According to DFT (r2SCAN), interstitial Li in MgRu2O6 in P42/mnm (remark: may include the filling of a band) has a single-atom lithium binding energy in the host of 2.66 eV and an insertion voltage for a single Li atom of 2.66 V. According to DFT (r2SCAN), the point defect Li_i in NbTi2Ge2 in P4/mbm has a single-atom lithium binding energy in the host of -2.00 eV, an insertion voltage for a single Li atom of -2.00 V, an effective volume of one added lithium atom of 13.5 Å3 and a change in total magnetic moment of the cell on adding one Li atom of 0.00 μ_B. According to DFT (r2SCAN), the point defect Li_i in GaInO2 in R-3m (remark: may include the filling of a band) has a single-atom lithium binding energy in the host of 0.25 eV and an insertion voltage for a single Li atom of 0.25 V. At the DFT (r2SCAN) level, the point defect Li_i in CoFe7 in Im-3m shows a single-atom lithium binding energy in the host of -4.39 eV, an insertion voltage for a single Li atom of -4.39 V, an effective volume of one added lithium atom of 13.9 Å3 and a change in total magnetic moment of the cell on adding one Li atom of 0.32 μ_B. According to DFT (r2SCAN), the point defect Li_i in Al4In2O9 in P-3c1 (remark: may include the filling of a band) has a single-atom lithium binding energy in the host of -0.83 eV and an insertion voltage for a single Li atom of -0.83 V. According to DFT (r2SCAN), the point defect Li_i in Zn4CdTe4S in Imm2 (remark: may include the filling of a band) has a single-atom lithium binding energy in the host of -0.42 eV and an insertion voltage for a single Li atom of -0.42 V. According to DFT (r2SCAN), the point defect Li_i in sapphire (Al2O3) (remark: may include the filling of a band) has a single-atom lithium binding energy in the host of -4.24 eV and an insertion voltage for a single Li atom of -4.24 V.